According to ωB97M-V//r²SCAN+rVV10, the ligand transfer F* + Htfac → tfac* + HF (tfac = trifluoroacetylacetonate), which hands tfac to a top Hf atom (originally bonded to 5 F and 3 O) on F-covered monoclinic HfO2(-111), 18.3 F atoms/nm² (1.31 nm² cell) (remark: r2SCAN+rVV10 missed its lab check on barriers; includes a rearrangement after desorption; the barrier may be largely the molecule's release from another site; the starting site has a lower form; the surface is metastable, as it has a lower form) has an overall energy barrier, desorption included (largest energy rise from any state to any later state) of 1.54 eV.
According to rev-vdW-DF2, CH3CH2O on Rh(111) with 2.5 Me-amd nm⁻² preadsorbed (1.57 nm² cell, Me-amd: N,N'-dimethylacetamidinate) (remark: this method missed its lab check on clean surfaces; the clean surface's cell may differ in width) has a change in adsorption energy relative to the clean surface (positive = weaker binding) of 0.06 eV.
According to PBE0-D3(BJ)//ωB97X-D3(BJ), gaseous La(CF3)2 (name: bis(trifluoromethyl)lanthanum) (remark: not checked against measurements; the neutral has a lower form; this method's vertical and adiabatic electronic energies are in an impossible order, so at least one is poor) has an adiabatic electron affinity (anion optimises to a rearranged structure) of 3.07 eV.
According to harmonic transition-state theory on RPBE//rev-vdW-DF2, the reaction IrCl3* → IrCl2* + Cl* on Si-terminated IrSi(011) (axes b < a < c) precovered with 19.1 Ir per nm² (1.57 nm² cell) (remark: the surface itself rearranges; may be too fast, as any rise to the separated fragments isn't counted) has a log10 of the reactive sticking coefficient at 300 °C of 0.0.
According to HSE, Zn_i at the a-SiO2/a-InGaZnO4 interface (model no. 2) (0.7 Å into the amorphous SiO2 from interface 1, bonded to 4 O at charge +2, bonded to 4 O at charge 0) (remark: one site in one model; includes a wider rearrangement of the stack; this method missed its lab check) has an effective correlation energy U (negative for negative-U behavior), charge state +1 of -1.38 eV.
At the B3LYP-D4/C-PCM level, TS3 (aqueous V–O cleavage by HF2⁻, VO(OH)2-OVO(OH)2 cluster model of V2O5) (3 further explicit waters, etchant at 1 mol/L, a path on which the metal first binds the new group; at this point: H transfer) shows a V–O(leaving group) distance of 2.119 angstrom and an imaginary frequency (absolute value) of 747 cm-1.
According to HSE06 on r²SCAN geometries, an In atom (bonded to 5 O at 2.05 to 2.24 Å) in amorphous oxide with a metal composition of In:Ga:Zn = 4:1:1 (defect-free, quenched sample 7) (remark: such values missed their lab check, which had only other elements; a learned potential made the glass) has a QCC C_Q for In-115 of 119 MHz.
At the HSE level, a Si vacancy near the interface of SiO2 on 4H-SiC(11-20) (0.7 Å into the 4H-SiC from interface 2, at a site bonded to 3 C + 1 O) (remark: one site in one model; the defect moves or rebonds away from this site; includes a wider rearrangement of the stack; its rebonding leaves an atom further out short of a bond; this method missed its lab check) shows a fixed-geometry -1 → -2 level above the valence-band edge of 4H-SiC of 3.26 eV, an energy gained by relaxing the defect in charge state -2 from the geometry of charge state -1 of 0.60 eV and a 1D configuration coordinate offset ΔQ, charge states -1/-2 of 1.3 amu^½ Å.
At the HSE06-D3(BJ)//r²SCAN+rVV10 with a ωB97M-V cluster correction level, the reaction O-H* + ZnEt2 → O-ZnEt* + C2H6 (first ligand exchange) on tetragonal α-cristobalite SiO2(101), 2.4 OSiMe3 nm⁻² plus 2.4 OH nm⁻² (1.63 nm² cell) (remark: not checked against measurements) shows an energy change on reactant adsorption (adsorbed minus separated) of -0.73 eV, an E(separated products) − E(separated reactants) of -1.42 eV, an energy of the adsorbed products relative to the separated reactants, prior to desorption of -1.66 eV and a desorption energy of the gas-phase product of 0.25 eV.
According to ωB97M-V//r²SCAN+rVV10, the ligand transfer O* + SiF4 → O-SiF3* + F*, which hands F to a top Sn atom (originally bonded to 5 O) on bare rutile SnO2(110) (1.29 nm² cell) (remark: not checked against measurements; sensitive to the slab's thickness) has an activation energy from the adsorbed state of 0.00 eV, an energy of the TS referenced to the separated reactants of -1.00 eV, an Ea,rev of 0.94 eV and an overall barrier (largest rise from any state to a later one) of 0.00 eV.
At the r²SCAN molecular dynamics level, the recoil ejection of O from the surface of O-modified Al(100) (6.3 O nm⁻² added to the bare surface) (kick along the outward normal to the O atom, which has 3 O-Al bonds to the surface and is outermost, 1.27 nm² cell at 0 K, one trajectory after a recoil of 11.14 eV) shows a maximum restoring force on the O atom of 5.63 eV/Å, a height of the O atom above its initial position when the force peaks of 1.07 angstrom, a polar ejection angle θ as the O clears the surface of 10 deg, an in-plane kinetic energy of O on leaving the surface of 0.04 eV, a substrate kinetic energy as the oxygen atom escapes from the surface of 0.70 eV and a largest slab-atom displacement at the moment the ejected O comes clear of 0.71 angstrom.
According to DD-PBE0 on HSE06 geometries, the B_Si–N_O pair in sinoite (Si2N2O) (charge +1, spin 1/2, about C1 symmetry, nucleus: Si with 1 O at 1.60 Å and 3 N at 1.69 to 1.83 Å, 2.74 Å from the atom with the most spin) (remark: the isotropic part lacks core polarization) has a ²⁹Si isotropic hyperfine coupling constant of -31.7 MHz and an axial component b of the ²⁹Si hyperfine tensor (A∥ = a + 2b) of -3.40 MHz.
According to B3LYP-D4/C-PCM, the second transition state in the aqueous cleavage of the Si-O bond of Si(OSiH3)3-OH (a cluster model of SiO2) by F⁻ with NH4⁺ (3 further explicit waters, etchant at 1 mol/L, its parts already together, associative path; at this point: Si-O breaks and H transfer) has a Si–O(leaving group) distance of 2.316 angstrom and an imaginary frequency (absolute value) of 134 cm-1.
According to HSE, Ag_Mg in rock-salt MgO (charge +1, spin 1, about Oh symmetry, nucleus: Mg with 6 O at 2.08 to 2.13 Å, 3.01 Å from the atom with the most spin, mean of 12 alike) (remark: the isotropic part lacks core polarization) has a magnesium-25 hyperfine interaction along the principal axis of weakest coupling of 0.34 MHz, a ²⁵Mg principal hyperfine coupling constant of intermediate magnitude of 0.56 MHz and a largest-magnitude principal value of the ²⁵Mg hyperfine tensor of 0.64 MHz.
At the RPBE-D3//r²SCAN+rVV10 level, hexafluoroacetylacetone (enol) adsorbed on bare hexagonal La2O3(0001) (coverage 0.83 per nm², intact) (remark: not checked against measurements) shows an E_ads (negative for stable adsorption) of -1.31 eV.
At the transition-state theory on r²SCAN+rVV10 level, the etch step *InF3 + HF(g) → *InF3-F + H (on 1 O) (HF splitting its H-F bond) on bixbyite In2O3(111) fluorinated to 10.1 F nm⁻² (at a site with one In that starts bonded to O at 2.09, O at 2.17, O at 2.29, F at 2.11, F at 2.16 and F at 2.24 Å, 1.78 nm² cell) (remark: not checked against measurements; a barrierless path may exist; a higher saddle may lie on the way; a lower path may exist; a surface atom is also pulled from its site; the surface has many forms, and lower ones may exist) shows a log10 of the rate of passage through the TS in s⁻¹ per free site from the gas-phase reactant at 1 Torr and 250 °C of -0.6, a log10 of the rate of passage through the TS in s⁻¹ per free site from the gas-phase reactant at 1 Torr and 600 °C of 0.7, a log₁₀[k(25 °C)/s⁻¹] for reaction from the adsorbed complex of -9.0, a log₁₀[k(250 °C)/s⁻¹] for reaction from the adsorbed complex of 0.5 and a log₁₀[k(600 °C)/s⁻¹] for reaction from the adsorbed complex of 5.6.